Computed values

crystal, space group, theory, remark, result
tetragonal Ga2 Ni1 Ru1 Sr1, "I-4m2, No. 119", r2SCAN, -, formation energy per atom -0.4 eV/atom
monoclinic Ba1 Ga2 Ge2 O8, "P2_1/c, No. 14", r2SCAN, -, electron density-of-states effective mass 0.42 m_0; N_c at 300 K 6.9e+18 cm⁻³; energy difference between the first and second conduction bands 1.60 eV; effective mass of a hole (m*_h) 17 m_0; hole DOS effective mass 12 m_0; valence-band effective DOS at 300 K 1e+21 cm⁻³
ScNi2In2, P4/nmm, r2SCAN, elastically unstable, C11 87.8 GPa; C12 123 GPa; C13 86.1 GPa; C33 148 GPa; C44 0.2 GPa; C66 55.7 GPa
Ca4HgCdPb2, R-3m, r2SCAN, -, σ_abs/V for a small spherical nanoparticle in water at λ = 400–700 nm 25 μm²/μm³; σ_abs/V for a small spherical nanoparticle in water at λ = 700–1350 nm 3.7 μm²/μm³
triclinic C15H16N2S, "P-1, No. 2", r2SCAN+rVV10, -, electron density-of-states effective mass 2.0 m_0; N_c at 300 K 6.9e+19 cm⁻³; energy difference between the first and second conduction bands 0.23 eV; effective mass of a hole (m*_h) 7.7 m_0; hole DOS effective mass 11 m_0; valence-band effective DOS at 300 K 8.8e+20 cm⁻³
hexagonal Ca1 Eu1 Pd4 Tl2, "P-6m2, No. 187", r2SCAN, -, magnetic moment per atom 0.9 Bohr magnetons per atom
orthorhombic Br4 K2 V1, "Cmmm, No. 65", r2SCAN+U+rVV10, -, spin splitting between the valence band edges 1.54 eV; energy of the other spin channel's band edge above the conduction band minimum 0.47 eV
tetragonal Dy2 O5 Se2 Ti2, "I4/mmm, No. 139", HSE06, 4f levels left out, calculated band gap E_g 1.2 eV